DFT results

crystal; system; functional; remark; result
aqueous cleavage of the Si-O bond of Si(OH)F2-OH by two HF; explicit solvation by 3 extra waters, 1 molar etchant in preassociated form, associative channel; r2SCAN-D4/SMD//B3LYP-D4; this method missed its lab check; "G_rel of the reactant complex (RC) at 25 °C, with the infinitely separated reactants set to zero 11.1 kJ mol⁻¹; relative Gibbs free energy of TS1 (Si-F bond forming and 2 H transfers, 25 °C, separated reactants set to zero) 30.6 kJ mol⁻¹; ΔG of the first intermediate (adduct) vs. separated reactants at 25 °C 2.6 kJ mol⁻¹; ΔG of the second intermediate vs. separated reactants (adduct, 25 °C) 6.2 kJ mol⁻¹; G_rel of the 3rd TS (Si-O bond-breaking step, T = 25 °C, zero at isolated reactants) 32.3 kJ mol⁻¹; product-complex free energy at 25 °C, referenced to the free reactants -19.1 kJ mol⁻¹"
the aqueous cleavage of the Si-N bond of Si(NHSiH3)(OH)2-NHSiH3 (a cluster model of silicon nitride) by F⁻ with NH4⁺; 3 further explicit waters, etchant at 1 mol/L, its parts already together, associative path; r2SCAN-D4/SMD//B3LYP-D4; this method missed its lab check; "G_rel of the reactant complex (RC) at 25 °C, with the infinitely separated reactants set to zero 11.5 kJ mol⁻¹; Gibbs free energy of the first transition state (Si-F bond formation) relative to the separated reactants at 25 °C 40.4 kJ mol⁻¹; ΔG of the first intermediate (adduct) vs. separated reactants at 25 °C 23.8 kJ mol⁻¹; G_rel of the 2nd TS (H transfer, 25 °C, reference: reactants at infinite separation) 31.5 kJ mol⁻¹; ΔG of the second intermediate vs. separated reactants (adduct, 25 °C) 17.5 kJ mol⁻¹; G_rel of the 3rd TS (Si-N bond-breaking step, T = 25 °C, zero at isolated reactants) 20.8 kJ mol⁻¹"